First-principles data

[rev-vdW-DF2//r²SCAN+rVV10] H-covered Ge(001)-2×1, reaction H* + H* → H2(g) (recombinative desorption) at facing atoms of two dimer rows (Ge-H and Ge-H), 2.56 nm² surface cell (remark: r2SCAN+rVV10 missed its lab check on barriers): activation energy = 1.70 eV, ΔE‡_rev (adsorbed products) = 0.32 eV
[rev-vdW-DF2//r²SCAN+rVV10] β-Si₃N₄(0001) surface with 6.0 NH₂/nm² and 6.0 NH/nm², reaction Ga-N-H* + AlMe3 → Ga-N-AlMe2* + CH4 (next cycle's ligand exchange; following N-H* + GaMe3 → N-GaMe2* + CH4 and then N-GaMe2* + NH3 → N-GaMe(NH2)* + CH4 and then N-GaMe(NH2)* + NH3 → N-Ga(NH2)2* + CH4; the grafted Ga is bonded to one N and one NH2 of the surface), 1.50 nm² supercell (remark: r2SCAN+rVV10 missed its lab check on barriers): E(TS) − E(adsorbed reactants) = 1.44 eV, transition-state energy relative to the separated reactants = -0.24 eV, ΔE‡_rev (adsorbed products → TS) = 1.11 eV
[r²SCAN+rVV10] crystalline SiO₂ in the α-cristobalite form, (101) face, with 4.9 F atoms/nm², ligand transfer F* + SiBr(CH3)3 → Br* + SiF(CH3)3, which hands Br to a top Si atom (originally bonded to 3 O and 1 F), 1.63 nm² surface cell (remark: this method missed its lab check on barriers): forward activation barrier starting from the adsorbed reactant = 1.91 eV, transition-state energy relative to the separated reactants = 1.47 eV, barrier for the reverse step, starting from the adsorbed products = 1.63 eV, overall barrier including desorption (largest rise from any state to a later one) = 1.91 eV
[r²SCAN+rVV10] Si(111), with one H on each top Si atom, etch step (*Si)3SiCl + HF(g) → (*Si)2SiClF + *SiH (HF breaking the Si-Si back bond), 1.15 nm² cell (remark: this method missed its lab check on barriers; other bonds change too): E(TS) − E(adsorbed reactants) = 1.98 eV, transition-state energy relative to the separated reactants = 1.75 eV, reverse activation barrier = 2.03 eV
[rev-vdW-DF2//r²SCAN+rVV10] Si0.5Ge0.5(100)-(2×1), with one H on each dimer atom, etch step (*Si)2GeH2 → the surface without it + GeH2(g) (GeH2 leaving; once the site has reacted with 1 H2), at the Ge that starts bonded to H at 1.53, H at 1.54, Si at 2.39 and Si at 2.40 Å, whose 2.40 Å bond breaks, whose 2.39 Å bond breaks, 1.22 nm² cell (remark: r2SCAN+rVV10 missed its lab check on barriers; no saddle was found; one random arrangement of the alloy): activation energy = 3.85 eV
[rev-vdW-DF2//r²SCAN+rVV10] AlN(101̄0) surface, no adsorbates or surface termination groups, reaction Ti(NMe2)4 → Ti(NMe2)3* + NMe2* (dissociative adsorption), 0.93 nm² surface cell (remark: r2SCAN+rVV10 missed its lab check on barriers; a lower path may exist; crowded by its periodic images): surface reaction barrier from the adsorbed reactant, E_act = 1.03 eV, transition-state energy relative to the separated reactants = -3.15 eV, barrier for the reverse reaction = 1.28 eV